First-principles data

crystal; symmetry; case; functional; calculated band gap [eV]
MnGaSn; I4mm, tetragonal; +0.5% biaxial strain in the (001) plane; HISS; 0.00
BaHN; I4mm, tetragonal; -; DFT-HSE06; 2.74